Calculated properties

electron-impact ion-pair formation from gas-phase CH2FCF3 giving CF3CHF⁺ and H⁻, parent molecule: 1,1,1,2-tetrafluoroethane; PBE0-D3(BJ)//ωB97X-D3(BJ) (remark: not checked against measurements); thermodynamic threshold (T = 0 K): 13.25 eV
Al(CH3)(ads) on Co(0001), 0.85 nm² cell; rev-vdW-DF2; work function Φ at 5.9 nm⁻²: 4.40 eV; mean atoms-in-molecules (Bader) net charge per adsorbate at 5.9 per square nanometre: 1.02 e; work function Φ at 7.1 nm⁻²: 4.42 eV; mean atoms-in-molecules (Bader) net charge per adsorbate at 7.1 per square nanometre: 1.04 e; work function Φ at 8.2 nm⁻²: 4.42 eV; mean atoms-in-molecules (Bader) net charge per adsorbate at 8.2 per square nanometre: 1.04 e
Al self-diffusion in bulk fcc Al; r2SCAN (remark: this method missed its lab check); energy of formation of an Al vacancy: 0.74 eV; E_f(Al_i): 3.59 eV
gas-phase dissociation GaEtCl⁺ → GaEt⁺ + Cl; ωB97M-V//ωB97X-D3(BJ) (remark: not checked against measurements); dissociation energy D_0: 3.52 eV
gaseous CoMe⁻, quartet, anion of: methylcobalt; r²SCAN-D4//ωB97X-D3(BJ) (remark: the doublet is spin-contaminated, so the true gap may differ much; a ground state's spin is unsure); electronic energy of the S = 1/2 state relative to the S = 3/2 state: 0.30 eV
β-Si3N4(0001) covered with NH2 (6.0 nm⁻²) and NH (6.0 nm⁻²), band of the symmetric N-H stretch of weakly hydrogen-bonded NH2 bonded to Si (3 modes per cell) at the reacting site before the step N-H* + HfCp(NMe2)3 → N-Hf(C5H5)(NMe2)2* + HNMe2, 1.5 nm² cell; PBEsol; average length of the bonds undergoing the stretching vibration: 1.023 Å
oxygen vacancy after Cl addition in the near-interface region of Al2O3 (amorphous) on In2O3(001) (bixbyite), 0.0 Å into the bixbyite In2O3 from interface 1; HISS (remark: one site in one model; includes a wider rearrangement of the stack; not checked against measurements); E_bind of Cl (isolated-atom reference, positive = stable against loss of the atom), same charge +1 with and without the atom: 5.55 eV; binding energy with respect to free atomic chlorine (positive if bound) for EF at the valence band edge of bixbyite-type In2O3: 2.27 eV; Eb vs. free Cl atom (EF = Ev + Eg/2 in bixbyite In2O3, > 0 if bound): 4.04 eV; Cl binding energy relative to the gas-phase atom (positive when bound, electron chemical potential at the CBM of bixbyite In2O3): 4.55 eV
GaAl7N8 (space group Cm, no. 8), O interstitial defect (O_i), an ordered alloy; HSE06; O–N nearest-neighbour bond length for charge +1: 1.36 Å; O–N nearest-neighbour bond length for charge 0: 1.46 Å; O–Al nearest-neighbour bond length for charge -2: 1.78 Å
Si nitride Si-N bond cleavage by HF + H3O⁺ (Si(NH2)(OH)2-N(SiH3)2 cluster, water as solvent), 3 further explicit waters, etchant at 1 mol/L, its parts already together, associative path; r²SCAN-D4/SMD//B3LYP-D4 (remark: this method missed its lab check; probably overstates the barrier, as another protonated group would leave first; ωB97M-V's Si-N barriers are far below those from measured etch rates); effective activation Gibbs energy at 25 °C (maximum rise above the lowest preceding minimum, reactants included): 23.3 kJ mol⁻¹; log10 of the Eyring rate constant per bond (s⁻¹) at 25 °C and 1 M preassociated etchant: 8.7
MgNi2P (space group Pnma, no. 62), r2SCAN structure, axes c < b < a; r²SCAN + Boltzmann transport with a constant mean free path (remark: this method missed its lab check; a component's sign depends on the scattering that is assumed; the bands' parts of the mean Hall coefficient nearly cancel, so unequal scattering could change even its sign; so anisotropic that a polycrystal's value can lie far from the mean); low-field ordinary Hall constant at 295 K for a field applied along the a direction (positive if hole-like): 1.28 ×10⁻¹⁰ m³/C; ordinary RH at 295 K (H ∥ b, low-field limit, negative if electron-like): 1.20 ×10⁻¹⁰ m³/C; ordinary weak-field Hall coefficient at 295 K with the field along the c axis (negative for electron-like carriers): -2.88 ×10⁻¹⁰ m³/C; ordinary Hall effect (OHE) coefficient averaged over orientations at 295 K (weak field, negative for electrons): -0.135 ×10⁻¹⁰ m³/C
aqueous-phase hydrolysis of the Si-Ge linkage by water in the Si(SiH3)2(OH)-GeH3 cluster representing SiGe, 3 further explicit waters, in pure water, direct path with no adduct; r²SCAN-D4/SMD//B3LYP-D4 (remark: this method missed its lab check; the change with temperature is unreliable; ωB97M-V's barriers for Ge and SiGe are far above those from measured etch rates); log10 of the pseudo-first-order Eyring rate constant per bond in s⁻¹ at 80 °C in pure water: 1.9; log10 of the pseudo-first-order Eyring rate constant per bond in s⁻¹ at 160 °C in pure water: 2.4
electron-impact ion-pair formation from gas-phase NCl2Br giving NCl2⁺ and Br⁻; B2GP-PLYP-D3(BJ)//ωB97X-D3(BJ) (remark: not checked against measurements); thermodynamic threshold (T = 0 K): 7.77 eV